With PBEsol, we obtain for the (100) surface of Bi2MgBa2 [Cmc21] (5.0-Å-thick slab) a valence band maximum below the vacuum level of 2.79 eV.